Within r2SCAN+rVV10, single Nb atom on freestanding 1H-WS$_{2}$ monolayer with two adjacent S vacancies in the top S layer (adsorbed from above, 79-atom sheet supercell) is found to have an E$_{HOMO}$ vs. vacuum level on the side with the atom of -4.92 eV and a LUMO energy relative to the vacuum level on the atom's side of -4.40 eV.
one Cd atom on free-standing monolayer 1H-WS2 with O in place of one S of the upper face (where it lands from above, in a periodic sheet of 81 atoms) was studied in HSE06+rVV10 on r2SCAN+rVV10 geometries, where its E$_{HOMO}$ vs. vacuum level on the side with the atom equals -5.62 eV and its LUMO energy relative to the vacuum level on the atom's side equals -3.92 eV.